Computed values

- rutile SnO2 in P42/mnm, No. 136, tin vacancy, charge -2, spin 1, about Ci symmetry, nucleus: Sn with 6 O at 1.96 to 2.10 Å, 3.83 Å from the atom with the most spin, mean of 2 alike: HSE06 (remark: this charge is never the stable one) Voronoi spin population of the atom 0.000 electrons
- gadolinium-doped wurtzite Al0.75Sc0.25N (12.5% of cation sites), stress-free, Al30Sc12Gd6N48 SQS supercell, one configuration: r2SCAN+rVV10 (Z*11 + Z*22)/2 of N, mean, with axis 3 along c -2.81 e, Z*33(N), mean, with axis 3 along c -2.99 e
- cubic Y2O3 in Ia-3, vacancy of Y, charge -2, spin 1/2, on the Y site with 6 O at a mean 2.28 Å, about C1 symmetry: r2SCAN on HSE06 geometries (remark: this charge is never the stable one) total spin population on the O atoms 1.03 electrons, total spin population on the Y atoms -0.03 electrons
- Ni(CH3C(O)CHC(CH2)O)* → Ni* + CH3C(O)CHC(CH2)O* on Ni/Si-terminated NiSi(111): RPBE//rev-vdW-DF2 (remark: this method puts whole depositions too far uphill) ΔE of reaction with adsorbates at infinite separation -0.28 eV
- NH3* + Cl* → NH2* + HCl* on Mo(110) predosed to 8.9 Cl per nm², 1.12 nm² of surface per periodic cell: harmonic transition-state theory on RPBE//rev-vdW-DF2 (remark: the layer rearranges into a higher form than its reference, and a lower one may exist; the barrier may be too high, as the path starts above the reactants' lowest state) 200 °C forward rate constant per site at unit coverages, log10(k/s⁻¹) 6.4, 300 °C forward rate constant per site at unit coverages, log10(k/s⁻¹) 7.6, 400 °C forward rate constant per site at unit coverages, log10(k/s⁻¹) 8.5
- the gas-phase dissociative electron attachment e⁻ + GeCl3(NCO) → GeCl2(NCO) + Cl⁻: r2SCAN-D4//ωB97X-D3(BJ) (remark: not checked against measurements) thermodynamic threshold energy at 0 K 0.18 eV
- ceria (CeO2), nitrogen interstitial defect: G0W0@r2SCAN + r2SCAN relaxation energies (remark: a lower state may be missing; r2SCAN misplaces the host's 4f levels; the host's gap may be too narrow; not converged with the cell's size; not checked against measurements) (2+/3+) triple donor level above the valence band 0.95 eV, (1+/2+) double donor level above the valence band 1.55 eV
- gas-phase reaction e + GeH2(NH3) → GeH(NH3) + H⁺ + 2e: B2GP-PLYP-D3(BJ)//ωB97X-D3(BJ) (remark: not checked against measurements) thermodynamic threshold energy at 0 K 16.51 eV